- IrMoTa₂ [P4/mmm, no. 123], 193Ir nuclear gamma resonance (NGR) spectrum: r2SCAN Ir IS vs. Ir metal 1.37 mm/s
- Ir₂La₃Y₂ [C2/m, no. 12], 193Ir nuclear gamma resonance (NGR) spectrum: r2SCAN Ir IS vs. Ir metal 2.84 mm/s
- Ca₃IrZn₂ [Pnma, no. 62], 193Ir nuclear gamma resonance (NGR) spectrum: r2SCAN Ir IS vs. Ir metal 1.63 mm/s
- IrRh₃V₄ [Pmc2₁, no. 26], 193Ir nuclear gamma resonance (NGR) spectrum: r2SCAN Ir IS vs. Ir metal 1.55 mm/s
- Ir₄Nb₄Ru₅ [I4/m, no. 87], 193Ir nuclear gamma resonance (NGR) spectrum: r2SCAN Ir IS vs. Ir metal 0.82 mm/s
- In₄IrY₅ [P4/mmm, no. 123], 193Ir nuclear gamma resonance (NGR) spectrum: r2SCAN Ir IS vs. Ir metal 1.64 mm/s
- Bi₆IrRh [P-1, no. 2], 193Ir nuclear gamma resonance (NGR) spectrum: r2SCAN+rVV10 Ir IS vs. Ir metal -0.57 mm/s
- Ca₂IrO₆Ti [P2₁/c, no. 14], 193Ir nuclear gamma resonance (NGR) spectrum: r2SCAN Ir IS vs. Ir metal -1.05 mm/s
- Sc4IrZn3 [P4/mmm], 193Ir Mössbauer spectrum: r2SCAN Ir IS vs. Ir metal 1.46 mm/s
- IrK₃O₆Pb [R-3c, no. 167], 193Ir nuclear gamma resonance (NGR) spectrum: r2SCAN Ir IS vs. Ir metal 0.62 mm/s
- TbIr2Si2 [I4/mmm], 193Ir Mössbauer spectrum: r2SCAN Ir IS vs. Ir metal -0.08 mm/s
- Ac₂AuIrO₈ [P-1, no. 2], 193Ir nuclear gamma resonance (NGR) spectrum: r2SCAN Ir IS vs. Ir metal 1.30 mm/s